DFT results

| formula | case | method | remark | result |
|---|---|---|---|---|
| regular Si–O bond near the SiO2/GaN(1-100) interface | 1.3 Å into the amorphous SiO2 from interface 1, total charge 0, reaction: Si-O + HF → Si-F + H-O | r2SCAN | one path at one site in one model; not checked against measurements | forward barrier 1.65 eV; reverse barrier 0.75 eV; reaction energy (final less initial state) 0.90 eV |
| Si–O hydrolysis of SiF3-OPO(OH)2 (PSG cluster model) in pure water | 3 further explicit waters, in pure water, associative path | LC-ωPBE-D3(BJ)/SMD//B3LYP-D4 | this method missed its lab check | Gibbs energy barrier at 25 °C (largest rise from the reactants or any minimum reached first) 29.4 kJ/mol; log10 of the Eyring rate per bond in s⁻¹ (25 °C, in pure water) 7.6 |
| an α-In2Se3-type monolayer of GaInS2Se (S-Ga-Se-In-S from the bottom) | the polar form is the one with its fourfold metal below, in a form that is polar, but stacked as AbBaC, on its own relaxed lattice | PBEsol | not checked against measurements | energy relative to the polar form -0.44 meV per 5-atom cell |
| polar orthorhombic (Pca21) Hf0.5Zr0.5O2 with Zn on 3.12% of the cation sites and compensating vacancies on 1.56% of the O sites | (111) film at 0% biaxial strain, one quasi-random Zr16Hf15ZnO63 cell, uniform polarization reversal with the polar and spacer layers swapping roles | LDA | not checked against measurements | switching barrier 52.6 meV per formula unit; energy of the reversed state relative to the start, with the dopants left in place 20.0 meV per formula unit; spontaneous polarization (half the charge switched along c) 52.8 μC/cm² |